Computed values

Al4GaP5 (I-4), on the lattice of Al4GaAs5 by HSE06 hybrid DFT → computed VBM–CBM gap 2.49 eV
iridium, +3% biaxial strain in the (110) plane, other dimensions held by MN12-SX → computed VBM–CBM gap 0.00 eV; vs experiment: unstrained Ir (fcc, Fm-3m): band gap = 0 eV (a metal, no gap)
orthorhombic lanthanum orthotantalate (Cmc2$_1$), +1.5% uniaxial strain along [100] by HSE06 hybrid DFT → computed VBM–CBM gap 4.71 eV
monoclinic ordered Sc$_{0.75}$Al$_{0.25}$N (P2/m), +1.5% biaxial strain in the (100) plane by r2SCAN meta-GGA → computed VBM–CBM gap 0.61 eV